1. loss of neutral SiH3 on electron ionization of gas-phase Si(SiH3) to leave Si⁺ and 2 free electrons: PBE0-D3(BJ)//ωB97X-D3(BJ) (remark: not checked against measurements) thermodynamic energy threshold E_thr at 0 K 10.71 eV
2. gas-phase dissociative ionization e⁻ + Ta(NtBu)(NH2)2 → Ta(NH2)2⁺ + NtBu + 2 e⁻: ωB97M-V//ωB97X-D3(BJ) (remark: not checked against measurements; a ground state's spin is unsure) thermodynamic energy threshold E_thr at 0 K 12.37 eV
3. gas-phase dissociative ionization e⁻ + SiEt(OMe)3 → SiEt(OMe)2 + OCH3⁺ (rearranged) + 2 e⁻: B2GP-PLYP-D3(BJ)//ωB97X-D3(BJ) (remark: not checked against measurements) thermodynamic energy threshold E_thr at 0 K 12.40 eV
4. gas-phase dissociative electron attachment e⁻ + n-C3F7I → n-C3F7⁻ + I, parent molecule: heptafluoro-1-iodopropane: r2SCAN-D4//ωB97X-D3(BJ) (remark: not checked against measurements) thermodynamic energy threshold E_thr at 0 K 0.34 eV